Simulation summary

Task: estimate the detailed balance with unit sticking on r²SCAN+rVV10//rev-vdW-DF2 result for BHBr2 on the (111) surface of molybdenum (remark: the same calculation in rev-vdW-DF2 missed its lab check on binding energies).
Answer: log10 k_des (s⁻¹) at 200 °C -17.0, log10 k_des (s⁻¹) at 300 °C -11.2 and log10 k_des (s⁻¹) at 400 °C -7.1